Calculations on CoIr5Ni3 in P31m with PBEsol+SOC (remark: doubtful: it includes the strain energy of another functional's geometry) yield an energy relative to the composition-weighted average of Ir2Ni and Co2Ni in their P-3m1 forms of 15.32 meV/atom.